Computed values

At the r²SCAN level, Cl in an interstitial position (Cl_{i}) in Ni7PtSi8 (P-1) (remark: with the framework broken) shows a Cl binding energy (one added atom) of -4.31 eV.

At the r²SCAN+rVV10 level, Fe7Al (I4/mmm) shows an elongation of the equilibrium crystal shape of 1, a Wulff shape flatness of 1.04, a Wulff-averaged surface energy of 2.737 J m-2, a formation energy E_f of 5 nm NPs of 0.150 eV/atom and a particle sphericity from the Wulff construction of 0.97.

According to r²SCAN, CsNa5Hg3 (Cmcm) has a bulk modulus of 11 GPa.

At the r²SCANh level, Zn7Sn(O2)8 (R-3) shows an atomic volume of 10.2 Å^3/atom.

At the r²SCAN level, the (331) surface of Cd7ZnTe8 (F-43m) shows a surface energy per unit area of 0.36 J m-2.

According to r²SCAN, Cr3Si (Pm-3n) (no spin) has a ρ of 6.80 g cm⁻³, an E_coh of 3.94 eV/atom and an electronic density of states at the Fermi level N(E_F) of 0.643 per eV per atom. Experiment gives Cr3Si (cubic, Pm-3n) a density of 6.4 g/cm³ (298 K).

At the r²SCAN+rVV10 level, the (310) surface of RuNbO4 (Cmmm) shows a surface energy per unit area of 1.37 J m-2.

According to r²SCAN, the (001) surface of Ho3Te2 (Pnma) has a surface energy per unit area of 0.79 J m-2.

According to HSE06, Cu5SiO4 (P2_1/c) has a calculated electronic band gap of 1.79 eV.

According to r²SCAN, a (110)-oriented NaAu2Zn9 surface (I4_1/amd) has an electron work function of 3.87 eV.

According to r²SCAN+rVV10, the (001) surface of Sr5Sn2Bi (I4/mcm) has a surface energy per unit area of 0.62 J m-2.

According to HSE06, LiInS2 (Pna2_1) has a calculated electronic band gap of 3.36 eV. Measurements on LiInS2 (Pna21) find a band gap of 3.54 eV (single crystal).